Calculations on a H interstitial (H(i)) in HfO2 [Pca2_1, no. 29] (q = -1, point group C1) with RPBE at r2SCAN's lattice yield a mean H–Hf distance over 2 neighbors of the defect H atom in a 96-site cell with one k-point of 1.970 angstrom.